Calculated properties

- Fr₂VS₂ (#72): r²SCAN+rVV10 electron DOS effective mass 1.6 m_0, NC (300 K) 5e+19 per cm³, spacing of the two lowest conduction bands in the spin channel of the CBM 0.03 eV, effective hole mass 6.6 m_0, density-of-states mass md* for holes 9.8 m_0, effective valence band density of states (300 K) 7.7e+20 per cm³
- BaPt₂BiAs (#11): r²SCAN unscreened free-carrier plasma energy ħω_p 3.46 eV, minimum unscreened plasma energy over polarizations 2.55 eV, energy of the lowest plasmon mode 11.84 eV, −ε1/ε2 at 633 nm 0.12, solar absorptance of an opaque sample 47 %, fraction of daylight transmitted by a 10-nm-thick film 40 %
- Nb4AlC3 (P63/mmc): r²SCAN elastic stiffness constant C11 442 GPa, elastic stiffness constant C12 129 GPa, elastic stiffness constant C13 135 GPa, elastic stiffness constant C33 362 GPa, elastic stiffness constant C44 167 GPa
- YMgPd₅Si₂ (#123): r²SCAN yttrium 4d density of states at the Fermi energy per eV per yttrium atom 0.13, palladium 4d density of states at the Fermi energy per eV per palladium atom 0.090, silicon 3p density of states at the Fermi energy per eV per silicon atom 0.30
- C₈H₁₀BaN₄O₈ (#2): r²SCAN+rVV10 ratio of bulk to shear moduli (K/G) 2.82, longitudinal wave velocity 4.69 km s⁻¹, transverse sound velocity 2.30 km s⁻¹, Debye velocity 2.59 km s⁻¹, ΘD 363 K, minimum lattice contribution to the thermal conductivity 1.2 W m⁻¹ K⁻¹
- As₁₆Te₃ (#166): r²SCAN+rVV10 ρλ figure of merit along the worst transport axis 209 ×10⁻¹⁶ Ω m²
- FeSeS (#10): r²SCAN elastic stiffness constant C11 263 GPa, elastic stiffness constant C12 88.8 GPa, elastic stiffness constant C13 40.6 GPa, elastic stiffness constant C22 274 GPa, elastic stiffness constant C23 41.4 GPa, elastic stiffness constant C33 349 GPa
- HfSbTe (#71): r²SCAN+rVV10 average volume per atom 25.1 Å^3/atom